Computed values

rev-vdW-DF2 run on EtSH adsorbed on bare Mo(110), coverage 0.89 per nm², intact (remark: the same calculation in r2SCAN+rVV10 missed its lab check; at best metastable, as a reacted form is lower in r2SCAN+rVV10) finished: adsorption energy (negative if bound) = -1.74 eV
RPA@PBEsol//r2SCAN+rVV10 run on InMe3 adsorbed on hydroxylated α-Al2O3(0001), with 15.3 bridging OH per nm², undissociated, 0.73 molecules/nm² (remark: not checked against measurements) finished: adsorption energy (negative if bound) = -0.95 eV
CCSD(T)-corrected RPA+rSE//r2SCAN+rVV10 run on ZnEt2 adsorbed on β-Si3N4(0001) with 6.0 NH2 and 6.0 NH per nm², undissociated, 0.67 molecules/nm² (remark: not checked against measurements) finished: adsorption energy (negative if bound) = -0.64 eV
r2SCAN+rVV10 run on TiCp(OMe)3 adsorbed on α-cristobalite SiO2(101) with 4.9 single silanols per nm², undissociated, 0.61 molecules/nm² (remark: this method missed its lab check) finished: adsorption energy (negative if bound) = -1.25 eV
r2SCAN+rVV10//rev-vdW-DF2 run on SiH4 adsorbed on Co/Si-terminated CoSi(100) precovered with 20.5 Co per nm², 1.17 nm² cell (remark: the same calculation in rev-vdW-DF2 missed its lab check on clean surfaces; the energy of spin polarization is rev-vdW-DF2's; it may split as it lands; the slab's lower magnetic state isn't used) finished: adsorption energy (negative if bound) = -2.18 eV
rev-vdW-DF2 run on CH3F on Ru(0001) with every fcc hollow filled by H, undissociated, 0.99 molecules/nm² (remark: not checked against measurements) finished: adsorption energy (negative if bound) = -0.17 eV
RPA+rSE@PBEsol//r2SCAN+rVV10 run on SiMe3Cl adsorbed on Si(111), with one H on each top Si atom, undissociated, 0.87 molecules/nm² (remark: not checked against measurements) finished: adsorption energy (negative if bound) = -0.27 eV
RPA+rSE@PBEsol//r2SCAN+rVV10 run on AlMe3 adsorbed on fluorinated monoclinic HfO2(-111), with 18.3 F per nm², coverage 0.76 per nm², intact (remark: not checked against measurements; partly dissociated, with a bond stretched by over 18%; counts from the monomer, though the vapour can be largely dimers; the surface is metastable, as it has a lower form; at best metastable, as a reacted form is lower in r2SCAN+rVV10; a bond of the surface opens) finished: adsorption energy (negative if bound) = -0.85 eV
vdW-DF2 run on Ru(EtCp)2 adsorbed on TiN(111), with a full layer of O in the places of the next N, undissociated, 0.68 molecules/nm² (remark: not checked against measurements; an idealized termination; a bond of the surface opens) finished: adsorption energy (negative if bound) = -1.50 eV
HSE06-D3//r2SCAN+rVV10 run on Si(OEt)4 adsorbed on hydroxylated bixbyite Y2O3(111), with 3.1 bridging OH per nm², undissociated, 0.52 molecules/nm² (remark: not checked against measurements) finished: adsorption energy (negative if bound) = -2.82 eV
RPBE-D3//r2SCAN+rVV10 run on HF adsorbed on the hydroxylated monoclinic ZrO2 (-111) surface (4.5 bridging OH/nm²), undissociated, 0.75 molecules/nm² (remark: not checked against measurements; at best metastable, as a reacted form is lower in r2SCAN+rVV10) finished: adsorption energy (negative if bound) = -0.69 eV
rev-vdW-DF2 run on Al(NMe2)3 adsorbed on bare cubic TaN(100), distorted, undissociated, 0.65 molecules/nm² (remark: the same calculation in r2SCAN+rVV10 missed its lab check; the thin slab distorts; counts from the monomer, though the vapour can be largely dimers; the surface is metastable, as it has a lower form) finished: adsorption energy (negative if bound) = -3.63 eV
optB88-vdW//rev-vdW-DF2 run on SiF3N(CH3)2 adsorbed on Si-terminated tetragonal WSi2(112) (remark: the same calculation in rev-vdW-DF2 missed its lab check) finished: adsorption energy (negative if bound) = -0.90 eV, formation energy (against CH4(g), NH3(g), SiH4(g), HF(g) and H2(g)) = -3.68 eV
optB88-vdW//rev-vdW-DF2 run on Al(CH3CH(CH2)CH3)2Br adsorbed on Al/Sc-terminated Al3Sc(111) (remark: the same calculation in rev-vdW-DF2 missed its lab check) finished: adsorption energy (negative if bound) = -2.04 eV, formation energy (against Al(s), HBr(g), CH4(g) and H2(g)) = 1.74 eV
RPBE//rev-vdW-DF2 run on CH3CH2OH adsorbed on Co(0001) (remark: the same calculation in rev-vdW-DF2 missed its lab check) finished: adsorption energy (negative if bound) = 0.07 eV, formation energy (against CH4(g), H2O(g) and H2(g)) = 2.00 eV
RPBE-D3//r2SCAN+rVV10 run on HF on GaN(0001) where each top Ga atom carries either NH2 (three in four) or NH3 (one in four), undissociated, 0.95 molecules/nm² (remark: not checked against measurements; the slab has an unscreened polarization field; at best metastable, as a reacted form is lower in r2SCAN+rVV10) finished: adsorption energy (negative if bound) = -0.42 eV
rev-vdW-DF2 run on HCHO adsorbed on bare Rh(111), coverage 1.01 per nm², intact (remark: the same calculation in r2SCAN+rVV10 missed its lab check) finished: adsorption energy (negative if bound) = -1.14 eV
HSE06-D3//r2SCAN+rVV10 run on C2H2 adsorbed on a bare anatase TiO2(101) slab, undissociated, 0.86 molecules/nm² finished: adsorption energy (negative if bound) = -0.62 eV